When MgYAlSn2 (P3m1, #156) (constrained to the MgYAlGe2 lattice) is calculated with PET-OMat-S (machine-learned potential), the lowest optical phonon at the zone centre (negative if imaginary) is 98.73 cm⁻¹.

When Zr2Sn2PtS10 (P-3m1, #164) (under 1 GPa) is calculated with PET-OMat-S+D3(BJ) (machine-learned potential), the lowest optical phonon at the zone centre (negative if imaginary) is 19.77 cm⁻¹.

When LuCoIrGe2 (I-4m2, #119) ((001) plane strained biaxially by +1.5%) is calculated with PET-OMat-S (machine-learned potential), the lowest optical phonon at the zone centre (negative if imaginary) is 82.56 cm⁻¹.

We ran PBEsol on Mg2V3O8 (P63mc) (remark: doubtful: the cells may differ in a second way, such as a distortion that only some of them made, so their differences needn't come from the stated change) and found that its lowest optical phonon at the zone centre (negative if imaginary) is 80.08 cm⁻¹.

We ran HISS on Rh3NiGa2 (P-3m1, #164) and found that its lowest optical phonon at the zone centre (negative if imaginary) is 153.8 cm⁻¹.

When SrAg2Se2 (P-3m1) is calculated with PBEsol, the lowest optical phonon at the zone centre (negative if imaginary) is 50.04 cm⁻¹.

When InAl3Sb4 (P-43m, #215) (under 1 GPa) is calculated with r2SCAN, the lowest optical phonon at the zone centre (negative if imaginary) is 52.57 cm⁻¹, the mean lattice thermal conductivity at 300 K is 21.91 W/(m K) and the mean lattice thermal conductivity at 300 K with a single isotope of each element is 22.19 W/(m K).

We ran PET-MAD-S 1.6 (machine-learned potential) on Bi2O2Te (I4/mmm) and found that its lowest optical phonon at the zone centre (negative if imaginary) is 33.16 cm⁻¹.